## Th3P4-type Th3Sb4, temperature: 600, carriers: electrons, doping: 19
r²SCAN results
AMSET peak σS² along the most favourable axis divided by σS² along the least favourable axis at equal n-type doping and 600 K: 1.0
maximum figure of merit zT under electron doping at 600 K using an assumed lattice thermal conductivity: 0.49
deformation potential Ξ of the conduction band: 3.2 eV
electronic dielectric constant supplied to AMSET: 26.1
static dielectric constant used in AMSET: 36.4

## ordered Mg0.25Hg0.75As4 in P1, #1, temperature: 600, carriers: electrons, doping: 19
r²SCAN results
AMSET peak σS² along the most favourable axis divided by σS² along the least favourable axis at equal n-type doping and 600 K: 1.1
maximum figure of merit zT under electron doping at 600 K using an assumed lattice thermal conductivity: 0.69
deformation potential Ξ of the conduction band: 1.2 eV
electronic dielectric constant supplied to AMSET: 14.3
static dielectric constant used in AMSET: 19.3
effective PO phonon energy ħω_PO: 9 meV

## MoTe2 in R-3m, temperature: 600, carriers: electrons, doping: 19
r²SCAN results
AMSET peak σS² along the most favourable axis divided by σS² along the least favourable axis at equal n-type doping and 600 K: 1.2
maximum figure of merit zT under electron doping at 600 K using an assumed lattice thermal conductivity: 2.34
deformation potential Ξ of the conduction band: 1.7 eV
electronic dielectric constant supplied to AMSET: 15.2